First-principles data

We ran PBEsol+D3 on orthorhombic MgCd<sub>2</sub>Zn<sub>3</sub>O<sub>6</sub> (C222) (+1% biaxial (010) strain at constant perpendicular cell length) and found that its reciprocal of the direction-averaged inverse hole effective mass is 0.351 m_e. When hexagonal Ti<sub>3</sub>Ir<sub>3</sub>GeSi<sub>2</sub> (P-6) (+2% biaxial (0001) strain at constant perpendicular cell length) is calculated with rSCAN, the DOS near E<sub>F</sub> (about ±0.2 eV) is 0.759 states/eV per atom. When GaFeO3 (R32) (-2.4% biaxial strain in the (11-20) plane) is calculated with CHGNet 0.3.0 (machine-learned potential) (remark: not the ground state), the atomic volume is 10.0 Å^3/atom. When tetragonal InAlP<sub>2</sub> (P-4m2) is calculated with GFN1-xTB (tight binding) (remark: without LO-TO splitting), the maximum zone-center phonon frequency (no LO-TO splitting) is 368 cm-1. When rhombohedral Sr<sub>2</sub>BN<sub>2</sub>Br (R-3m) ((0001) in-plane biaxial strain of -2%) is calculated with r²SCANh, the calculated band gap is 3.74 eV. We ran PBE on rhombohedral PtBiSb (R3) and found that its DOS near E<sub>F</sub> (about ±0.4 eV) is 0.288 states/eV per atom. We ran MACE-MPA-0 (machine-learned potential) on cubic Ca<sub>3</sub>In (Fm-3m) ((001) in-plane biaxial strain of +2%) and found that its atomic volume is 32.4 Å^3/atom. We ran PBE on monoclinic Pb<sub>5</sub>SnS<sub>4</sub>Se<sub>2</sub> (C2/m) and found that its cell length a is 22.23 Å, its b is 4.281 Å, its c is 7.412 Å, its D<sub>calc</sub> is 7.196 g/cm3, its average nearest-neighbor distance is 2.999 Å and its interaxial angle β in the conventional cell is 109.5 °. We ran LDA on monoclinic Sn<sub>4</sub>S<sub>2</sub>SeTe (Pm) and found that its formation energy per atom is -0.38 eV atom⁻¹. When cubic indium(III) nitride ((001) in-plane biaxial strain of -2%) is calculated with LDA, the calculated band gap is 0.00 eV. When unstrained InN (zincblende, F-43m) is measured, the band gap is 0.61 eV (direct). When orthorhombic TaReB (Fmmm) is calculated with MACE-MPA-0 (machine-learned potential) (remark: without LO-TO splitting), the maximum zone-center phonon frequency (no LO-TO splitting) is 529 cm-1. When LiLaPbP2 (Pmmm) is calculated with WC, the DOS near E<sub>F</sub> (about ±0.2 eV) is 0.298 states/eV per atom. When monoclinic SiGe (Cm) is calculated with Tersoff (force field), the atomic volume is 23.4 Å^3/atom. When monoclinic Ni<sub>4</sub>SiGe<sub>3</sub> (Pm) ((100) in-plane biaxial strain of -2.4%) is calculated with PBEsol, the DOS near E<sub>F</sub> (about ±0.2 eV) is 0.279 states/eV per atom, the strain-induced change in total energy is 7.728 meV per atom and the average of the two in-plane principal stresses (tension taken as positive) is -4.187 GPa. When C (Fd-3m) (-1% biaxial strain in the (001) plane) is calculated with GFN1-xTB (tight binding), the strain-induced change in total energy is 4.261 meV per atom and the average of the two in-plane principal stresses (tension taken as positive) is -12.44 GPa. We ran PBEsol on gamma-Ca2SiO4 (Pnma) (+1% biaxial strain in the (100) plane) and found that its longest Si bond length in the first coordination shell is 1.667 Å and its ε<sub>⊥</sub> (normal to the (100) plane) is -1.038 %. When rhombohedral PtAl (R-3m) is calculated with LDA, the DOS near E<sub>F</sub> (about ±0.2 eV) is 0.270 states/eV per atom and the ⟨v<sub>F</sub>⟩ is 9.685 10⁵ m/s. When monoclinic indium monoselenide (C2/m) is calculated with vdW-DF-cx, the lowest optical phonon frequency at Γ (imaginary shown as negative) is 48.01 cm-1. When rhombohedral PbGe<sub>4</sub>Se<sub>3</sub>Te<sub>2</sub> (R3m) is calculated with mBJ, the reciprocal of the direction-averaged inverse hole effective mass is 0.085 m_e. We ran PBEsol on tetragonal Fe<sub>13</sub>Pt<sub>3</sub> (P4/mmm) and found that its atomic volume is 12.2 Å^3/atom. When trigonal Hf<sub>2</sub>NbMoN<sub>4</sub> (P3m1) (+1.6% biaxial (0001) strain at constant perpendicular cell length) is calculated with PET-OMat-S (machine-learned potential), the strain-induced change in total energy is 9.469 meV per atom and the average of the two in-plane principal stresses (tension taken as positive) is 8.122 GPa. We ran PBE on rhombohedral Si<sub>7</sub>C<sub>3</sub>Ge<sub>4</sub> (R3m) ((0001) in-plane biaxial strain of -2%) and found that its ε<sub>⊥</sub> (normal to the (0001) plane) is 1.127 %. When tetragonal HfZr<sub>2</sub>SiO<sub>8</sub> (P-4m2) is calculated with PBE, the effective mass of electrons is 0.41 m_e. When orthorhombic SnPb<sub>2</sub>S<sub>3</sub> (Immm) ((001) in-plane biaxial strain of +1.5%) is calculated with PBE, the atomic volume is 27.1 Å^3/atom.